Computed values

With DFT-LDA, we obtain for a neutral O interstitial in RbK4CuSb2 (rubidium potassium copper antimonide) (R-3m) (32-atom host supercell, chemical potentials taken from the elemental phases) (remark: doubtful: it includes the strain energy of another functional's geometry) a formation energy of -2.55 eV.

Calculations on Hf2CuGe (hafnium copper germanide) (P2_1/m) with r2SCAN meta-GGA yield a density of states N(E) averaged over approximately E_F ± 0.2 eV of 0.700 states/eV per atom.

With PET-OMat-S (machine-learned potential), we obtain for P incorporated on the Se sublattice (site 3 of 3) in Sc6BSe5 (C2/m) (1-in-15 replacement) an energy of substitution of 0.38 eV.

With HSE06 hybrid DFT, we obtain for P incorporated on the S sublattice (site 2 of 3) in NbW3S3Se5 (Pm) (1-in-6 replacement) (remark: doubtful: it includes the strain energy of another functional's geometry) an energy of substitution of 1.83 eV.

With r²SCAN+D3(BJ)-ATM+SOC, we obtain for the (110) surface of WPt4 intermetallic (I4/m) (4.4 Å thick) a workfunction of 5.34 eV.

With vdW-DF3-opt2, we obtain for Pt8PdAl2 intermetallic (C2/m) a density of states N(E) averaged over approximately E_F ± 0.4 eV of 0.716 states/eV per atom.

Calculations on a neutral N interstitial in Mg2Ni3Si Laves phase (24-atom host supercell, chemical potentials taken from the elemental phases) with BLYP (remark: doubtful: it includes the strain energy of another functional's geometry) yield a formation energy of 1.22 eV.

In the lab, undoped Ba5Ta4O15 (hexagonal layered perovskite, P-3m1) shows an optical gap of 3.97 eV (powder, 298 K, UV-vis diffuse reflectance). With HSE06 hybrid DFT, we obtain for Bi substituting for Ta (3-fold site) in Ba5Ta4O15 (P-3m1) (1 in 4) a computed largest spacing between adjacent energy levels near the Fermi level of 3.349 eV and a computed E_gap (HOMO-LUMO) of 3.349 eV.

With r2SCAN meta-GGA, we obtain for LaPdIn intermetallic (P-62m) a ΔE_f of -0.89 eV per atom.

With GGA-PBEsol, we obtain for the (100) surface of Na3GaI4 (I4/mmm) (6.4 Å film) a surface formation energy of 0.11 J m⁻².

Calculations on CdHg4SSe4 (I-4m2) with GGA-PBEsol yield an incompressibility of 53 GPa.

Calculations on Y2Pt3AlSi4 (yttrium platinum aluminum silicide) (P-4m2) with GGA-PBEsol yield a density of states N(E) averaged over approximately E_F ± 0.4 eV of 0.287 states/eV per atom.

Calculations on Sr2AgGa4Ge3 (strontium silver gallium germanide) (C222) with BEEF-vdW yield a density of states N(E) averaged over approximately E_F ± 0.4 eV of 0.315 states/eV per atom.

Calculations on a (001)-oriented film of Pd2Au5Ag2 intermetallic (film thickness ~8 Å, plane indexed on the ordered lattice, Zn replacing the outermost Au atoms) with HSE06 hybrid DFT yield a workfunction of 3.93 eV.

Calculations on Cs2LiFeCl6 (cesium lithium iron chloride) (Fm-3m) with r²SCAN+rVV10 (remark: not the ground state) yield a highest spin moment of any atom of 4.069 Bohr magnetons.

Calculations on a neutral vacant Si site in scandium oxyorthosilicate (Sc2SiO5) (I4_1/amd) (32-site supercell) with r2SCAN meta-GGA yield a total spin moment per cell of 4 Bohr magnetons and a highest spin moment of any atom of 0.735 Bohr magnetons.